Computed values

Within rev-vdW-DF2, a neutral W interstitial in W2Mo2Se5Te3 (space group Cm) (24-atom cell, from the pure elements) is found to have a formation energy of 4.57 eV.

A neutral Sn vacancy in SnGe (space group F-43m) (32-atom cell, Sn-rich) was studied in r2SCAN, where its formation energy equals 3.10 eV.

A neutral C vacancy (site 2 of 2) in Si6C5Ge (space group P31m) (36-site supercell, all Δμ = 0 relative to the elemental phases) was studied in PET-OMAD-S (machine-learned potential), where its formation energy equals 2.70 eV.

Within PBE, neutral Rh on the Te site in NiAs-type rhodium monotelluride (supercell of 32 atoms, under rhodium-rich conditions) (remark: doubtful: it includes the strain energy of another functional's geometry) is found to have a formation energy of 0.58 eV.